First-principles data

Formula, Space group, Case, Theory, Remark, Result
"ZrO2:Ti (Pca2₁, Ti on 6.25% of cation sites)", -, "(001) film at +3% biaxial strain, one quasi-random Zr30Ti2O64 cell", r²SCAN+rVV10, -, density 5.690 g/cm³; effective polar phonon frequency 266 cm-1
tetragonal P42/nmc Hf0.5Zr0.5O2, -, "clamped to the polar phase's (011) plane at +1% biaxial strain, in its own lowest orientation, one quasi-random Hf16Zr16O64 cell", r²SCAN+rVV10, -, density 8.165 g/cm³; effective polar phonon frequency 104 cm-1
Al(C7H18N2)H3 in the solid state (where C7H18N2 has the SMILES string CN(C)CCCN(C)C), -, "chain structure, space group Pbca, 8 formula units per primitive cell", rev-vdW-DF2, -, density 1.013 g/cm³; shortest lattice constant 12.072 Å; middle lattice constant 12.283 Å; longest lattice constant 14.172 Å
titanium trialuminide, "I4/mmm, tetragonal", "aluminum atoms randomly occupying titanium lattice sites, D022 structure, 12.0 per 100 lattice sites, or 48% of the Ti sites", GGA-PBEsol, "a cell changed shape, which a film might not allow", density 3.10 g/cm³; volume change from the perfect crystal with as many sites (uncertain by 0.5 points or more) 2.2 %
polar orthorhombic (space group No. 29) HfO2 co-substituted with Al (6.25% of cation sites) and Ce (3.12% of cation sites) plus compensating O-site vacancies (1.56% of O sites), -, "stress-free, one quasi-random Hf29Al2CeO63 cell", r²SCAN+rVV10, -, density 10.036 g/cm³; effective polar phonon frequency 297 cm-1
B-doped tetragonal (P42/nmc) Hf0.5Zr0.5O2 with B on 6.25% of cation sites and compensating vacancies on 1.56% of O sites, -, "stress-free, one quasi-random Hf15Zr15B2O63 cell", r²SCAN+rVV10, "the tetragonal cell is distorted, and is tetragonal only on average", density 7.924 g/cm³; effective polar phonon frequency 276 cm-1
"Si+Sn co-substituted ZrO2 with the tetragonal P42/nmc structure (cation-site fractions: 6.25% Si, 6.25% Sn)", -, "stress-free, one quasi-random Zr28Si2Sn2O64 cell", r²SCAN+rVV10, "the tetragonal cell is distorted, and is tetragonal only on average", density 5.977 g/cm³
nickel monoaluminide, "Pm-3m, cubic", "random distribution of aluminum vacancies, 11.8 per 100 lattice sites, or 24% of the Al sites", GGA-PBEsol, many defects may have changed form on relaxing; not fully relaxed, density 6.08 g/cm³; volume change from the perfect crystal with as many sites (uncertain by 0.5 points or more) -7.1 %
polar Pca2₁ phase of Hf0.5Zr0.5O2 with 6.25 cat.% Ga and compensating vacancies on 1.56% of O sites, -, "(001) film at +2% biaxial strain, one quasi-random Hf15Zr15Ga2O63 cell", r²SCAN+rVV10, -, density 7.855 g/cm³; effective polar phonon frequency 273 cm-1
tetragonal (P42/nmc) HfO2 with La on 6.25% of the cation sites and compensating vacancies on 1.56% of the O sites, -, "clamped to the polar phase's (111) plane at 0% biaxial strain, in its own lowest orientation, one quasi-random Hf30La2O63 cell", r²SCAN+rVV10, "the tetragonal cell is distorted, and is tetragonal only on average", density 10.205 g/cm³; effective polar phonon frequency 239 cm-1
solid Os(C7H10)(C6H6) (C7H10 has SMILES CC1=CCCC=C1), -, "molecular crystal, space group P212121, 4 formula units per primitive cell, hypothetical packing copied from the Ru analogue", rev-vdW-DF2, -, density 2.325 g/cm³; shortest lattice constant 7.765 Å; middle lattice constant 10.925 Å; longest lattice constant 12.207 Å
wurtzite AlN with Gd on 33.3% of the cation sites, -, "(0001) film at +3% biaxial strain, one quasi-random Al32Gd16N48 cell", r²SCAN+rVV10, -, density 5.350 g/cm³; effective polar phonon frequency (perpendicular to c) 484 cm-1; effective polar phonon frequency (along c) 411 cm-1
solid Ti(mmp)2(OtBu)2, -, "molecular crystal, space group P212121, 4 formula units per primitive cell, hypothetical packing copied from the Hf analogue, an ordered model of a disordered crystal", rev-vdW-DF2, -, density 1.214 g/cm³; shortest lattice constant 9.788 Å; middle lattice constant 10.546 Å; longest lattice constant 21.216 Å
"Ca and Zr co-doped wurtzite GaN (4.17% and 4.17% of cation sites, respectively)", -, "stress-free, one quasi-random Ga44Ca2Zr2N48 cell", r²SCAN+rVV10, -, density 5.925 g/cm³; effective polar phonon frequency (perpendicular to c) 542 cm-1; effective polar phonon frequency (along c) 505 cm-1
Mg-substituted wurtzite ZnO (66.7% cation-site substitution), -, "(0001) film at +1% biaxial strain, one quasi-random Mg32Zn16O48 cell", r²SCAN+rVV10, -, density 3.802 g/cm³; effective polar phonon frequency (perpendicular to c) 480 cm-1; effective polar phonon frequency (along c) 413 cm-1
In-doped tetragonal (P42/nmc) ZrO2 with In on 6.25% of cation sites and compensating vacancies on 1.56% of O sites, -, "clamped to the polar phase's (111) plane at +2% biaxial strain, in its own lowest orientation, one quasi-random Zr30In2O63 cell", r²SCAN+rVV10, "the tetragonal cell is distorted, and is tetragonal only on average", density 6.002 g/cm³; effective polar phonon frequency 240 cm-1